Calculated properties

ordered Mg$_{0.75}$Zn$_{0.25}$GeTe$_3$ in Pm, no. 6
functional: PBE
remark: doubtful: it includes the strain energy of another functional's geometry
MgGeTe$_3$–ZnGeTe$_3$ mixing energy (Pm endmembers as reference): -2.266 meV/atom